## indium gallium zinc oxide (ZnInGaO<sub>4</sub>) [No. 160], selenium dopant on an oxygen site, Wyckoff 3a site, coordinated by 1 Ga and 3 Zn, mean neighbour distance 1.98 Å
r2SCAN with HSE06 band edges results
remark: an unsure finite-size correction; a lower state may be missing; the host's gap may be too narrow
charge-state transition level (2+/6+) referenced to the VBM: 0.91 eV
charge-state transition level (2+/6+) under the CBM: 2.12 eV

## amorphous Ta2O5 with 4.7 OH per nm², butylphosphonic acid adsorbed, 1.27 nm² cell, gas at 10 Pa
transition-state theory on rev-vdW-DF2//r2SCAN+rVV10 results
remark: not checked against measurements; one patch of a glass that a learned potential made; the slab has a lower form
log10 θ<sub>eq</sub> of the intact molecule at 250 °C, neglecting reactions: 0.0

## m-hafnium oxide, indium dopant on a hafnium site, charge +1, spin 1, about C1 symmetry, nucleus: Hf with 7 O at 2.04 to 2.20 Å, 2.14 Å from the atom with the most spin
PBEsol on HSE06 geometries results
remark: a lower, rearranged state exists; the isotropic part lacks core polarization
¹⁷⁷Hf Fermi contact hyperfine interaction: -6.94 MHz
¹⁷⁷Hf anisotropic hyperfine parameter b (A∥ = a + 2b): -0.19 MHz

## diamond cubic silicon, complex formed by an interstitial carbon atom and a substitutional platinum impurity, charge +1, spin 1/2, about Cs symmetry, nucleus: Si with 4 Si at 2.32 to 2.36 Å, 3.29 Å from the atom with the most spin, mean of 2 alike
PBEsol on HSE06 geometries results
atomic spin population (Voronoi partitioning): 0.042 electrons

## adsorbate-free Ru(0001), C atom (in C5H7CuO2; bonded to O and 2 C; one of 2 alike) of the adsorbed product of the step Cu(acac)2 → Cu(acac)* + acac*, at a coverage of 0.99/nm²
r2SCAN ΔSCF on r2SCAN+rVV10 geometries results
remark: not checked against measurements; the product may have lower forms
C 1s CLS relative to C coordinated to 4 H in an isolated CH<sub>4</sub> molecule, with the pre-adsorption surface work function added: -0.01 eV
C 1s binding-energy shift excluding final-state relaxation, with the pre-adsorption surface work function added (reference: C bonded to 4 H in gas-phase CH<sub>4</sub>): 4.68 eV
core-hole screening part of ΔE<sub>B</sub>(C 1s) relative to C coordinated by 4 H in CH<sub>4</sub>(g), with the adsorbate-free work function Φ added: -4.69 eV

## a-In-Zn-O (cation ratio In:Zn = 1:3), O atom (bonded to 2 In and 2 Zn; 2.96 Å from the defect) at interstitial H (charge -1; as H on metal; nearest metals Zn at 1.6 Å, Zn at 1.9 Å, In at 2.9 Å, Zn at 3.0 Å and Zn at 3.0 Å)
DFT (r2SCAN) results
remark: such values missed their lab check; a learned potential made the glass; usually not the lowest form at this charge
nuclear quadrupole coupling constant C_Q of ¹⁷O: -1.96 MHz
asymmetry parameter η of the electric field gradient tensor: 0.30

## o-ZrO<sub>2</sub> (Pca2₁, polar), ε<sub>xx</sub> = ε<sub>yy</sub> = -3% referred to the polar phase's (111) plane, this phase's own lowest-energy orientation
r2SCAN+rVV10 results
remark: not checked against measurements
shortest edge length of the pseudo-cubic unit cell: 5.017 Å
pseudocubic lattice parameter b<sub>pc</sub>, with a<sub>pc</sub> ≤ b<sub>pc</sub> ≤ c<sub>pc</sub>: 5.029 Å
longest edge of the pseudocubic cell: 5.199 Å

## an adlayer of atomic I on Si-terminated Mo5Si3(110), 1.01 nm² cell
RPBE//rev-vdW-DF2 results
remark: not checked against measurements
adsorbate formation energy averaged over the layer, 1.0 nm⁻², with the chemical potential set by I2(g): -1.47 eV
adsorbate formation energy averaged over the layer, 2.0 nm⁻², with the chemical potential set by I2(g): -1.44 eV
adsorbate formation energy averaged over the layer, 3.0 nm⁻², with the chemical potential set by I2(g): -1.40 eV
adsorbate formation energy averaged over the layer, 4.0 nm⁻², with the chemical potential set by I2(g): -1.25 eV
adsorbate formation energy averaged over the layer, 5.0 nm⁻², with the chemical potential set by I2(g): -1.15 eV
adsorbate formation energy averaged over the layer, 6.0 nm⁻², with the chemical potential set by I2(g): -1.07 eV

## amorphous indium gallium zinc oxide with an atomic ratio of In:Ga:Zn = 2:1:2, O atom (bonded to 1 In and 3 Zn; 2.50 Å from the defect) at an O vacancy (charge +2; the missing O was bonded to 2 In and 1 Zn; nearest metals In at 2.1 Å, In at 2.4 Å, Zn at 2.7 Å, Ga at 3.1 Å and Zn at 3.4 Å)
HSE06 on r2SCAN geometries results
remark: such values missed their lab check; a learned potential made the glass
nuclear quadrupole coupling constant C_Q of ¹⁷O: 3.17 MHz

## O vacancy near the interface of HfO<sub>2</sub> on SiO<sub>2</sub> on Si(001), 2.7 Å into the amorphous SiO2 from interface 2, the first interface of SiO2 with HfO2, at a site bonded to 2 Si
HISS results
remark: one site in one model; not converged with the cell's size; the same calculation in HSE06 missed its lab check
(+2/0) charge transition level above the Si VBM: 0.15 eV

## gas-phase DI channel e⁻ + FCN → 2e⁻ + CN⁺ + F, parent molecule: cyanogen fluoride
PBE0-D3(BJ)//ωB97X-D3(BJ) results
0 K thermochemical threshold energy: 19.32 eV

## NbC [Fm-3m], W migration by the vacancy mechanism, on Nb's site, paired with a vacancy of Nb
PBEsol on r2SCAN geometries results
remark: not checked against measurements; the ideal crystal is unstable in this method
binding energy of the solute–vacancy pair (positive values mean binding): 0.23 eV

## interstitial hydrogen in amorphous indium gallium zinc oxide (In:Ga:Zn = 5:1:3), N = 168 atoms, sample 4, E<sub>F</sub> − E<sub>CBM</sub> = 0, with respect to ½H<sub>2</sub>
DFT (r2SCAN) results
remark: a learned potential made the glass; not checked against measurements; the trap may ionise in a larger cell; includes a lasting rearrangement of the glass
lowest formation energy over all sites for a hydroxyl next to two trapped electrons at charge -1: 0.57 eV

## gaseous As(OH)2
PBE0-D3(BJ) results
d<sub>min</sub>(As-O), central atom to ligand: 1.772 Å
longest As-O bond length, centre to ligand: 1.795 Å
q(As) of the central atom, IAO: 0.79 e
net Bader charge on the As center: 1.17 e

## regular Si-O bond near the interface of SiO2 on Si0.75Ge0.25(001) strained to Si, 0.6 Å into the Si0.75Ge0.25 from interface 1, total charge 0, reaction: Si-O + H2O → Si-OH + H-O
HISS results
remark: one path at one site in one model; not checked against measurements
ΔE‡ (forward): 1.71 eV

## polar Pca2_1 Hf<sub>0.5</sub>Zr<sub>0.5</sub>O<sub>2</sub>(001) slab between the (110) faces of two molybdenum electrodes shorted together, 8 cation planes thick, ordered alloy, bcc Mo strained to fit the film, abrupt single-domain model, polarization counted from cubic fluorite, with 1 O added for each outermost cation at its top interface, polarized away from the top interface
LDA on r2SCAN+rVV10 geometries results
remark: not checked against measurements
E<sub>⊥</sub> in the film (normal to the film plane, negative if opposing P): -2.7 MV/cm